First-principles data

amorphous indium gallium zinc oxide (In:Ga:Zn = 2:1:3 in atomic ratio) with interstitial oxygen, at a site where it rests at charge 0 as a peroxide ion, with O bonded to In at 2.15 Å, In at 2.27 Å, and O bonded to Zn at 1.93 Å, Zn at 2.07 Å
functional: HISS
remark: a learned potential made the glass; not checked against measurements, and a related check on crystals missed; a single hole may be bound too weakly; one site in one model
(−/0) defect level below the bottom of the conduction band: 0.34 eV
(2−/−) defect level below the bottom of the conduction band: 1.48 eV
(−/0) defect level above the top of the valence band: 2.57 eV
(2−/−) defect level above the top of the valence band: 1.43 eV

gaseous WI6⁻, doublet, anion of: tungsten hexaiodide
functional: ωB97X-D3(BJ)
zero-point energy correction: 0.099 eV
lowest harmonic vibrational frequency: 14 cm-1
highest harmonic vibrational frequency: 194 cm-1

Br-adsorbed Cu(111) (θ = 4.6 Br/nm², initially adsorbate-free surface), reaction HBr(g) → Br(surface) + 1/2 H2(g), A = 0.66 nm² per surface cell
functional: r2SCAN+rVV10
remark: this method missed its lab check
average ΔE of reaction over the coverage range from zero to the present coverage: -1.69 eV

an O vacancy in amorphous InGaZnO4 of low density (5.53 g/cm³), mean over samples
functional: HSE06 + transition-state theory with r2SCAN prefactors
remark: a learned potential made the glass; not checked against measurements
log₁₀ D_eff (cm² s⁻¹) at 100 °C, accounting for trapping in charge state 0, with the Fermi level at the conduction-band minimum: -21.7
log₁₀ D_eff (cm² s⁻¹) at 200 °C, accounting for trapping in charge state 0, with the Fermi level at the conduction-band minimum: -17.4
log₁₀ D_eff (cm² s⁻¹) at 300 °C, accounting for trapping in charge state 0, with the Fermi level at the conduction-band minimum: -14.6
log₁₀ D_eff (cm² s⁻¹) at 400 °C, accounting for trapping in charge state 0, with the Fermi level at the conduction-band minimum: -12.7

(3-aminopropyl)triethoxysilane adsorbed on amorphous Si2N2O with 1.7 NH2, 3.4 OH and 3.4 NH per nm², adsorbed as the whole molecule, 0.85 per square nanometre
functional: HSE06-D3//r2SCAN+rVV10
remark: not checked against measurements; one small patch, and a learned potential made the glass; the surface is metastable, as it has a lower form
electronic adsorption energy ΔE_ads, exothermic negative: -1.56 eV

the reaction CH3CNCH* + O* → CH2CNCH* + OH* on Ir(111)
functional: rev-vdW-DF2
C–H distance in the transition state, breaking bond: 1.48 Å
H-O bond length in the transition state (forming bond): 1.17 Å
imaginary frequency of the transition state (magnitude, rigid slab): 1116 cm-1
net QTAIM charge on the adsorbate in the transition state: -0.73 e
ZPE correction to E_a,fwd: -0.13 eV

Heusler ScPt2In, r2SCAN lattice parameters and atomic positions
functional: HSE06 + Boltzmann transport with a constant mean free path
remark: the same calculation in r2SCAN missed its lab check; the lattice has imaginary phonons at 295 K in one or more functionals
single-band carrier concentration at 295 K from the absolute value of the mean R_H: 5.89 ×10²² cm⁻³
μ_H/λ at 295 K (mean free path λ in nm): 1.06 cm² V⁻¹ s⁻¹

O on B's site beside Cl on N's site in free-standing monolayer h-BN
functional: HSE06
remark: the same atoms are lower as another defect; depends on the cell's size; not checked against measurements
association energy (energy released on pairing) for neutral pair from neutral constituents: 5.28 eV